{"compound": "bixbyite indium(III) oxide", "space_group": "Ia-3", "system": "sulfur replacing oxygen, charge +3, spin 1/2, about C1 symmetry, nucleus: In with 5 O at 2.07 to 2.20 Å and 1 S at 2.61 Å, 2.61 Å from the atom with the most spin", "method": "DD-PBE0 on HSE06 geometries", "remark": "this charge is never the stable one", "¹¹⁵In nuclear quadrupole coupling constant [MHz]": 159, "∫(ρ↑ − ρ↓) dV over the atom's Voronoi cell [electrons]": -0.003}
{"compound": "monoclinic IGZO (InGaZnO4)", "space_group": "P2/m", "system": "platinum replacing gallium, Ga and Zn ordered in rows, charge 0, spin 1/2, about Cs symmetry, nucleus: In with 6 O at 2.14 to 2.23 Å, 3.64 Å from the atom with the most spin, mean of 2 alike", "method": "DD-PBE0 on HSE06 geometries", "¹¹⁵In nuclear quadrupole coupling constant [MHz]": 164, "∫(ρ↑ − ρ↓) dV over the atom's Voronoi cell [electrons]": 0.000}